DFT results

* Mg3Au5 (#65): r²SCAN cell volume per atom 17.4 Å³/atom